formula	system	theory	remark	1σ spread of the Ga 2p core-level binding-energy shift over 22 sites where that atom is Ga [eV]	1σ spread of the Zn 2p core-level binding-energy shift over 12 sites where that atom is Zn [eV]
amorphous Ga-Zn oxide (Ga:Zn = 2:1)	metal atom (of those within 4 Å) whose 1s level changes most at an O vacancy (charge +2)	LAK ΔSCF on r2SCAN geometries	not checked against measurements; a learned potential made the glass; some sites include a lasting rearrangement of the glass	0.32	0.41